First-principles data

Fe10BeZn (P4/mmm, tetragonal) by r2SCAN → V/N 11.5 Å^3/atom
Cs2TiTeS2 (Cmcm, orthorhombic) by HSE06 → calculated E_g (direct) 1.84 eV, calculated E_g (with SOC) 1.80 eV